| crystal | symmetry | method | remark | result |
|---|---|---|---|---|
| rhombohedral MgSnAs2 | R3m, #160 | SevenNet-l3i5 (machine-learned potential) | - | shear modulus (Hill average) 13.38 GPa; Young's modulus (Hill average) 36.36 GPa; elastic constant C11 66.38 GPa; elastic constant C12 38.41 GPa; elastic constant C13 28.04 GPa; elastic constant C33 64.29 GPa |
| cubic Si3Ge5 | P-43m, #215 | PET-OMat-S (machine-learned potential) | - | shear modulus (Hill average) 50.70 GPa; Young's modulus (Hill average) 122.1 GPa; energy of mixing from Si and Ge in the Fd-3m structure 22.04 meV/atom; Poisson's ratio (Hill average) 0.204; Vickers hardness (empirical estimate) 7.656 GPa; longitudinal speed of sound in a polycrystal 5.735 km/s |
| rhombohedral In2Ga2AlAs5 | R3m, #160 | GGA-PBEsol | - | shear modulus (Hill average) 32.39 GPa; Young's modulus (Hill average) 82.92 GPa; elastic constant C11 109.5 GPa; elastic constant C12 42.24 GPa; elastic constant C13 33.98 GPa; elastic constant C33 126.1 GPa |
| NaLiCu2O4 | P-1 | GGA-PBE | - | shear modulus (Hill average) 34.20 GPa; Young's modulus (Hill average) 87.98 GPa; highest zone-centre vibration of the computed cell 629.3 cm⁻¹; energy of mixing from NaCuO2 and LiCuO2 in the C2/m structure 22.97 meV/atom; Poisson's ratio (Hill average) 0.286; longitudinal speed of sound in a polycrystal 5.247 km/s |
| HfZr2N3 | P-3m1 | MACE-MPA-0 (machine-learned potential) | - | shear modulus (Hill average) 129.3 GPa; Young's modulus (Hill average) 332.5 GPa; elastic constant C11 422.7 GPa; elastic constant C12 163.6 GPa; elastic constant C13 189.6 GPa; elastic constant C33 396.4 GPa |
| monoclinic Pb4O2SeTe | P2/m, #10 | GGA-PBE | doubtful | shear modulus (Hill average) 16.32 GPa; Young's modulus (Hill average) 44.75 GPa; Poisson's ratio (Hill average) 0.371; longitudinal speed of sound in a polycrystal 2.973 km/s; transverse speed of sound in a polycrystal 1.345 km/s; elastic Debye temperature 155.3 K |
| rhombohedral Ga7As4Sb3 | R3, #146 | GGA-PBE | - | shear modulus (Hill average) 32.78 GPa; Young's modulus (Hill average) 81.13 GPa; elastic constant C11 99.99 GPa; elastic constant C12 30.14 GPa; elastic constant C13 24.18 GPa; elastic constant C33 106.7 GPa |
| Ge3Si3N8 | P31c | GGA-PBE | - | shear modulus (Hill average) 110.1 GPa; Young's modulus (Hill average) 277.1 GPa; elastic constant C11 335.4 GPa; elastic constant C12 124.9 GPa |
| Sc5InN6 | C2/m | SevenNet-0 (machine-learned potential) | - | shear modulus (Hill average) 102.1 GPa; Young's modulus (Hill average) 260.0 GPa; Poisson's ratio (Hill average) 0.273; longitudinal speed of sound in a polycrystal 8.079 km/s; transverse speed of sound in a polycrystal 4.514 km/s; elastic Debye temperature 659.0 K |
| InGa3PAs2Sb | Pmm2 | GGA-PBEsol | - | shear modulus (Hill average) 36.71 GPa; Young's modulus (Hill average) 92.38 GPa; highest zone-centre vibration of the computed cell 347.1 cm⁻¹; energy of mixing from In4PAs2Sb and Ga4PAs2Sb in the Pmm2 structure 0.564 meV/atom; Poisson's ratio (Hill average) 0.258; Vickers hardness (empirical estimate) 5.544 GPa |
| BaSrTiSnO6 | Pmm2 | LDA | - | shear modulus (Hill average) 98.30 GPa; Young's modulus (Hill average) 245.9 GPa; highest zone-centre vibration of the computed cell 786.9 cm⁻¹; Poisson's ratio (Hill average) 0.251; longitudinal speed of sound in a polycrystal 6.785 km/s; transverse speed of sound in a polycrystal 3.914 km/s |
| orthorhombic Hf3Zr2C5 | Immm, #71 | SevenNet-l3i5 (machine-learned potential) | - | shear modulus (Hill average) 162.6 GPa; Young's modulus (Hill average) 395.3 GPa |
| Sc3InAlGaN6 | Cm | GGA-PBEsol | - | shear modulus (Hill average) 128.1 GPa; Young's modulus (Hill average) 319.6 GPa; highest zone-centre vibration of the computed cell 679.0 cm⁻¹; energy of mixing from Sc3InAl2N6 and Sc3InGa2N6 in the Cm structure 1.559 meV/atom; Poisson's ratio (Hill average) 0.247; longitudinal speed of sound in a polycrystal 8.258 km/s |
| tetragonal MgHf2N3I | P4/mmm, #123 | PET-OMat-S (machine-learned potential) | - | shear modulus (Hill average) 59.56 GPa; Young's modulus (Hill average) 152.3 GPa; elastic constant C11 293.9 GPa; elastic constant C12 115.4 GPa; elastic constant C13 41.62 GPa; elastic constant C33 141.9 GPa |
| monoclinic Zn7CdS2Se2Te4 | Pm, #6 | Stillinger-Weber (force field) | - | shear modulus (Hill average) 32.13 GPa; Young's modulus (Hill average) 84.80 GPa; highest zone-centre vibration of the computed cell 408.8 cm⁻¹; energy of mixing from Cd4SSeTe2 and Zn4SSeTe2 in the R3m structure -0.333 meV/atom; Poisson's ratio (Hill average) 0.320; longitudinal speed of sound in a polycrystal 4.772 km/s |
| cubic Li6CdBr8 | Fm-3m, #225 | GGA-PBEsol | - | shear modulus (Hill average) 15.70 GPa; Young's modulus (Hill average) 39.05 GPa; elastic constant C11 43.89 GPa; elastic constant C12 16.17 GPa; elastic constant C44 17.06 GPa; highest zone-centre vibration of the computed cell 354.0 cm⁻¹ |